{"formula": "initially bare Mo(110), then modified (added Br: 3.6 per nm²)", "case": "recoil ejection of MoBr from the surface, kick along the outward normal to the group MoBr as a whole with ligands that it shared with its neighbours, which has 10 Mo-Mo and 2 Br-Mo bonds to the surface and whose Mo lies 2.07 Å below the highest atom, 0.84 nm² cell at 0 K, one trajectory after a recoil of 9.744 eV", "xc": "r2SCAN molecular dynamics", "rise of the MoBr (at 169.7 fs) [Å]": 3.51, "rise of the MoBr (at 229.36 fs) [Å]": 4.03, "rise of the MoBr (at 313.36 fs) [Å]": 4.51}